Calculated properties

Co3CuAl4 (P4/mmm) was studied in DFT-LDA, where its density of states within about 0.4 eV of the Fermi energy equals 0.421 states/eV per atom.
Cu_{Ag} in W4Ag (No. 87) (1 out of 5) was studied in GGA-PBEsol, where its density of states within about 0.4 eV of the Fermi energy equals 0.763 states/eV per atom.
Li_{Cu} in ZrCuGaGe (No. 129) (1 out of 8) was studied in SOGGA, where its density of states within about 0.4 eV of the Fermi energy equals 0.461 states/eV per atom.
Ni2BiSbAs2 (No. 4) was studied in r²SCAN, where its density of states within about 0.4 eV of the Fermi energy equals 0.385 states/eV per atom.
Neutral antisite vanadium on the Mo sublattice in V3Mo2 (No. 166) (35-atom simulation cell) was studied in MGGAC, where its density of states within about 0.4 eV of the Fermi energy equals 0.975 states/eV per atom.
Within rMS-RPBEl, neutral V_{Hf} (site 3 of 4) in ordered HfSe1.5Te0.5 (No. 156) (36-atom simulation cell) is found to have a density of states within about 0.4 eV of the Fermi energy of 0.125 states/eV per atom.
Within r²SCAN, Nb substituting for Hf (site 4 of 4) in Hf4TiV2N7 (R3m) (8.33% Nb) (remark: doubtful: the cells may differ in a second way, such as a distortion that only some of them made, so their differences needn't come from the stated change) is found to have a density of states within about 0.4 eV of the Fermi energy of 0.395 states/eV per atom, a spin polarisation near the Fermi level of 21.05 %, a net magnetic moment of the simulation cell (spin only) of 7.418 Bohr magnetons and a highest spin magnetic moment among all atomic sites of 1.766 Bohr magnetons.
Within HSEsol, neutral Ni_{Sb} in Zr3Ti3NiSb2 (No. 157) (27-atom simulation cell) is found to have a density of states within about 0.4 eV of the Fermi energy of 0.689 states/eV per atom.